According to GGA-PBEsol, Mg₂SiS₄ in P-3m1 has an electron band mass of 0.32 m_0.
At the HSE06+D3 level, C₂₆H₈F₄N₄S₂ in P2₁/c (under 1.5 GPa pressure) (remark: doubtful) shows an electron band mass of 1.59 m_0.